an O vacancy near the interface of Al2O3/SiO2 on Si(001), 2.2 Å into the amorphous SiO2 from interface 3, the second interface of SiO2 with Al2O3, at a site bonded to 1 Al + 1 Si; DFT-r2SCAN (remark: one site in one model; one charge is only metastable; the same calculation in HSE06 missed its lab check); ε(+1/0) − E_VBM, Si -1.48 eV
HfZrO4 [Pc], Sc–Si complex (Sc_Hf–Si_Hf), polar orthorhombic phase, Hf and Zr in alternate (001) planes, charge 0, spin 1/2, about C1 symmetry, nucleus: Zr with 7 O at 2.04 to 2.34 Å, 3.53 Å from the atom with the most spin; PBEsol on HSE06 geometries (remark: a lower, rearranged state exists; the isotropic part lacks core polarization); ⁹¹Zr dipolar hyperfine term T (A∥ = a_iso + 2T) -0.23 MHz
P42/nmc tetragonal ZrO2, Ho on 18.8% of cation sites, compensating O vacancies on 4.69% of O sites, stress-free, one quasi-random Zr26Ho6O61 cell; HSE06 on r2SCAN+rVV10 geometries (remark: not checked against measurements; the polar phase is strongly distorted; a more distorted form of the stress-free polar phase is lower; nearer to cubic than to tetragonal; 4f levels left out); ΔE_HOMO relative to the polar Pca2_1 phase, aligned at the anions 0.04 eV; CBM position referenced to the CBM of the polar Pca21 phase, using anion alignment 0.43 eV
product complex for the gas-phase ligand-exchange reaction VOCl3 + Al(C2H5)3 → VO(C2H5)Cl2 + Al(C2H5)2Cl, singlet; ωB97X-D3(BJ); V–Cl separation for the bond that undergoes scission in the reaction 3.65 angstrom; Mayer bond order of the reaction's scissile V–Cl bond 0.06; Al–C separation for the bond that undergoes scission in the reaction 3.96 angstrom; Mayer bond order of the reaction's scissile Al–C bond 0.00; vanadium–carbon distance for the bond that the reaction forms 1.96 angstrom; Mayer bond order for the vanadium–carbon bond established in the course of the reaction 1.13
interstitial H in amorphous In2O3 (in cells of 150 atoms), mean over samples; DFT-r2SCAN (remark: a learned potential made the glass; not checked against measurements; the RPA puts such levels lower in energy; some of its traps are shallow in r2SCAN, and may ionise in a larger cell); E_CBM − ε(+1/-1), each charge state in its own ground-state site -1.33 eV
amorphous GaZnO_x (Ga/Zn = 2/1), Ga atom (bonded to 4 O; 3.23 Å from the defect) at an O vacancy (charge 0; the missing O was bonded to 2 Ga and 1 Zn; nearest metals Zn at 1.6 Å, Ga at 1.7 Å, Ga at 2.4 Å, Ga at 3.1 Å and Ga at 3.2 Å); LAK on r2SCAN geometries (remark: such values missed their lab check; a learned potential made the glass); ⁷¹Ga NMR quadrupolar coupling parameter C_Q 14.2 MHz
hexagonal BN, Be–H complex (Be_B–H_i), at the measured lattice, charge 0, atom: N with 1 H at 1.03 Å, 2 B at 1.48 Å and 1 Be at 1.65 Å, 1.0 Å from the defect; PBEsol ΔSCF on r2SCAN geometries (remark: such values missed their lab check); ΔBE(N 1s) vs. defect-free bulk 1.18 eV
bare (110) face of InP, reaction Bi(CH3)3(g) → Bi(CH3)2* + CH3* (dissociative adsorption; Bi(CH3)2 goes to the P atom and CH3 to the In atom) at two bonded surface atoms (bare In and bare P), 1.47 nm² cell; RPBE//r2SCAN+rVV10 (remark: r2SCAN+rVV10 missed its lab check on barriers); barrier height ΔE‡ referenced to the adsorbed reactant state 1.25 eV; transition-state energy relative to the separated reactants 1.26 eV; Ea (reverse) 1.59 eV
amorphous In-Ga oxide (In:Ga = 2:1), O atom (bonded to 3 In and 1 Ga at 1.93 to 2.44 Å), defect-free, quenched sample 6; LAK on r2SCAN geometries (remark: such values missed their lab check; a learned potential made the glass); C_Q(¹⁷O) 2.12 MHz
amorphous HfO2 with 6.7 OH per nm², Si atom (bonded to 4 I, and to 2 O of the surface) of intact adsorbed SiI4, coverage 0.84 per nm²; r2SCAN ΔSCF on r2SCAN+rVV10 geometries (remark: not checked against measurements; one small patch, and a learned potential made the glass; at best metastable, as a reacted form is lower); ΔBE(Si 2p3/2) vs. gas-phase SiI4 (reference Si bonded to 4 I) -1.78 eV; initial-state contribution to the Si 2p3/2 core-level shift relative to Si bonded to 4 I in gas-phase SiI4 -0.90 eV; final-state term of ΔBE(Si 2p3/2) vs. gas-phase SiI4 (reference Si bonded to 4 I) -0.88 eV
Ru adatom on Ru(1 ML)/W(110), pseudomorphic; DFT-PBEsol (remark: probably depends on the cell's size; the clean slab's structure differs between functionals; the added element's arrangement is assumed); nearest Ru neighbor distance in the transition-state geometry of the most favorable hop 2.33 angstrom; Δz from the clean surface's topmost atom, at the saddle point of the hop with the lowest activation energy 0.23 angstrom; net atomic charge from Bader analysis at the saddle of the easiest hop -0.29 e; magnitude of the Hirshfeld atomic spin population N↑ − N↓ of the adatom at the easiest hop's saddle point 0.00 μ_B
Si4O5N2/Si(001) interface, Si atom (bonded to 1 O at 1.59 Å and 3 Si at 2.35 to 2.36 Å; bonded to the added O; 0.9 Å into the Si from the interface) at a Si dangling bond (backed by three Si, a model of the Pb1 centre) with added O (charge -1; 0.2 Å into the Si from the interface) in a stack; r2SCAN ΔSCF on HSE06 geometries (remark: atoms' shifts narrowly missed their lab check; one small model of the interface; the frozen core made Si's shifts 12% too large in test molecules); Si 2p chemical shift relative to the same atom in the absence of the defect 0.10 eV